Simulation summary

| Formula | Space group | System | Theory | Work function [eV] |
|---|---|---|---|---|
| Sr2MgGe2N2 | P2_1/m | (10-1) surface | DFT-r2SCAN | 2.90 |